Computed values

| Compound | Case | Functional | Remark | Result |
|---|---|---|---|---|
| hydroxylated wurtzite ZnO(10-10), with 3.0 terminal OH, 3.0 bridging OH and 3.0 H2O per nm² | reaction O-H* + ZrCp(NMe2)3 → O-Zr(C5H5)(NMe2)2* + HNMe2 (first ligand exchange), 1.34 nm² cell | RPBE//r2SCAN+rVV10 | r2SCAN+rVV10 missed its lab check on barriers; a higher saddle may lie on the way; the saddle covers only a later part of the step; the saddle may be that of another motion | activation barrier (largest rise from a minimum to a saddle) 0.44 eV; transition-state energy (relative to the separated reactants) 1.08 eV; overall barrier (largest rise from any state to a later one, desorption included) 1.08 eV |
| (101) surface of α-cristobalite SiO2 with 4.9 Q³ silanols per nm² | reaction Y-O-H* + Ti(OMe)4 → Y-O-Ti(OMe)3* + MeOH (next cycle's ligand exchange; following O-H* + YCp3 → O-Y(C5H5)2* + CpH and then O-Y(C5H5)2* + H2O → O-Y(C5H5)(OH)* + CpH and then O-Y(C5H5)(OH)* + H2O → O-Y(OH)2* + CpH; the grafted Y is bonded to three O and one OH of the surface), 1.63 nm² supercell | HSE06-D3(BJ)//r2SCAN+rVV10 | r2SCAN+rVV10 missed its lab check on barriers; a surface group had already gained or lost an atom, unlike in the equation; the reference surface relaxed to a lower form; the starting fragment isn't quite the equation's | activation barrier (from the adsorbed state) 0.90 eV; transition-state energy (relative to the separated reactants) -1.32 eV; reverse barrier (from the adsorbed products) 0.23 eV; overall barrier (largest rise from any state to a later one, desorption included) 1.14 eV |
| otherwise adsorbate-free InAs(110) surface | reaction PH3(g) + Cl* → PH2* + HCl(g) (exchange with a surface group; the molecule's H atom bonds to the surface group's Cl atom, and the rest of the molecule stays on the surface) at a surface In atom, H on an adjacent As, 1.57 nm² surface cell | r2SCAN+rVV10 | not checked against measurements; no saddle was found; the barrier may be largely the molecule's release from another site | activation barrier (from the adsorbed state) 1.93 eV |
| Ge(111), with one H on each top Ge atom | etch step (*Ge)SiH2F → *GeF + SiH2(g) (SiH2 leaving), 1.25 nm² cell | HSE06-D3(BJ)//r2SCAN+rVV10 with a ωB97M-V cluster correction | r2SCAN+rVV10 missed its lab check on barriers; a lower path may exist; other bonds change too; the products lie above the transition state; the saddle covers only part of the step | activation barrier 2.79 eV; overall barrier (largest rise from any state to a later one, desorption included) 3.63 eV |
| bare Cu2O(111) | reaction WF6 → WF5* + F* (dissociative adsorption), 1.24 nm² cell | HSE06-D3(BJ)//r2SCAN+rVV10 | r2SCAN+rVV10 missed its lab check on barriers; other bonds change too | activation barrier (from the adsorbed state) 0.30 eV; overall barrier (largest rise from any state to a later one) 0.30 eV |
| clean monoclinic HfO2(001) surface | etch step *HfBr2 + HBr(g) → *HfBr2-Br + H (on 1 O), where Br is shared with Hf (HBr splitting its H-Br bond; once the site has reacted with 2 HBr), 1.06 nm² surface cell | RPBE//r2SCAN+rVV10 | not checked against measurements; the surface is metastable, as it has a lower form | activation barrier (from the adsorbed state) 0.18 eV; transition-state energy (relative to the separated reactants) 0.29 eV; overall barrier (largest rise from any state to a later one) 0.29 eV |
| BSG (Si30B8O72, B:Si = 4:15) | reaction B-O + HCl → B-Cl + H-O of one molecule with one B-O bond, bond with min. ETS among those tested | r2SCAN+rVV10 | barely checked against measurements; the glass is a bond-switching model; probably about 0.2 eV too low, to judge by coupled cluster on molecules; the attacked bond doesn't fully break | activation barrier (from the molecule's lowest state beside the bond) 0.88 eV |
| pristine Al(111) surface | reaction F* + H* → HF (ligand's removal by adsorbed hydrogen; following HF → F* + H*), 1.10 nm² surface cell | r2SCAN+rVV10 | not checked against measurements | activation barrier 1.34 eV; reverse barrier (from the adsorbed products) 0.23 eV |